DFT results

formula  symmetry  theory  net magnetic moment μ [Bohr magnetons per atom]
vanadium tungsten oxide (VW<sub>2</sub>O<sub>6</sub>)  P4<sub>2</sub>/mnm  r2SCAN+U  0.56
B<sub>3</sub>HO<sub>5</sub>  Pca2<sub>1</sub>  DFT-r2SCAN  0.00
chromium vanadium oxide (CrVO<sub>4</sub>)  C2  r2SCAN+U  0.00
ClGe<sub>3</sub>HS<sub>5</sub>  P1  r2SCAN+D4  0.00